{"formula": "undercoordinated Si site (three O neighbors, one dangling bond) to which H has been added near the boundary between SiO2 and the polar planes of 4H-SiC", "case": "4.6 Å into a-SiO2 from interface 1 (a-SiO2 on Si-face (0001) 4H-SiC)", "xc": "DFT-r2SCAN", "remark": "one site in one model; shallow levels aren't counted; a lower structure may be missing", "thermodynamically stable charge state over the entire 4H-SiC band gap [e]": 0.00}
{"formula": "complex of added fluorine and a trivalent carbon center (back-bonded to three Si) near the interface in Al2O3-covered 4H-SiC(0001)", "case": "1.1 Å deep in 4H-SiC, interface 2, C-face (000-1) 4H-SiC/Al2O3", "xc": "DFT-HSE06", "remark": "one site in one model; shallow levels aren't counted; a lower structure may be missing; the passivant also bonds to other atoms", "thermodynamically stable charge state over the entire 4H-SiC band gap [e]": 0.00}